Si vacancy near the interface of nitridated SiO2 with the polar faces of 4H-SiC, 0.6 Å into the 4H-SiC from interface 1, the Si face, (0001), of 4H-SiC against nitrided SiO2, at a site bonded to 3 C + 1 N / HSE06 (remark: one site in one model; a broken-symmetry spin state; this method missed its lab check) / U_eff = E(q+1) + E(q−1) − 2E(q) at q = -2: 0.93 eV